Simulation summary

Q: What does PBE give for Sn3GeSi2N8 [C2]?
A: The effective mass of electrons is 0.19 m_e.

Task: estimate the LDA result for ordered Mg0.4Zn0.6O [No. 44] ((001) plane strained biaxially by -0.75%).
Answer: effective mass of electrons 0.25 m_e

Q: What does PBEsol give for InAl2N3 [Cmc21] (+1.5% uniaxial strain along [001], other dimensions held)?
A: The effective mass of electrons is 0.22 m_e.

Task: estimate the GLLB-SC result for cubic AlP ((111) plane strained biaxially by +1.6%).
Answer: effective mass of electrons 0.35 m_e

Task: estimate the PBEsol result for Pb3HfTi2O9 [No. 65] (P = 6 GPa).
Answer: effective mass of electrons 0.69 m_e

Task: estimate the LDA result for LaScO3 [No. 12] (P = 12 GPa) (remark: doubtful).
Answer: effective mass of electrons 1.27 m_e

Task: estimate the LDA result for In6Ga2Se5S3 [No. 6] ((001) plane strained biaxially by -1.6%).
Answer: effective mass of electrons 0.11 m_e

Q: What does AM05 give for YSc2Al3N6 [No. 8]?
A: The effective mass of electrons is 0.29 m_e.

Q: What does PBEsol+D3 give for Na2SiO3 [No. 36] ((010) plane strained biaxially by +2.4%)?
A: The effective mass of electrons is 0.46 m_e.

Q: What does PBEsol give for tetragonal NaNbO3 [No. 127] ((110) plane strained biaxially by -1%)?
A: The effective mass of electrons is 0.39 m_e.

Q: What does r²SCAN give for ordered Ta1.5Nb0.5O5 [No. 25] (under uniaxial strain of +4.5% in the [001] direction, other dimensions fixed)?
A: The effective mass of electrons is 0.72 m_e.

Q: What does revPBE give for ordered PbS0.25Se0.75 [No. 47] (remark: doubtful)?
A: The effective mass of electrons is 0.15 m_e.